## Ni3O2(BO3) (P2/m)
r2SCAN+U results
calculated band gap: 0.00 eV

## CrMnSrO4 (P21/m)
DFT (r2SCAN) results
magnetic moment: 0.00 μB/atom